First-principles data

With r²SCAN, we obtain for BiGaInCoLa [#47] (1 + 1 superlattice) a mean distance from Ga to its 2 nearest neighbours of 2.322 Å.